First-principles data

We ran rev-vdW-DF2//r2SCAN+rVV10 on the reaction Al(CH3)2* + F* + Al(CH3)3(g) → Al(CH3)3* + AlF(CH3)2(g) at a top Al atom (originally bonded to 6 F) on 6-fold site of α-AlF₃(011̄2) (surface area of 1.92 nm² per cell) (remark: not checked against measurements) and found that its reaction energy for uptake of the ligand is 0.52 eV.

We ran r2SCAN+rVV10 on the reaction Zr(NMe2)3* + F* + HNMe2(g) → Zr(NMe2)4* + HF(g) at a top Zr atom (originally bonded to 6 F) on non-crystalline ZrF₄ (surface area of 1.39 nm² per cell) (remark: not checked against measurements; a state may be metastable; one site of one small amorphous model) and found that its reaction energy for uptake of the ligand is 2.29 eV.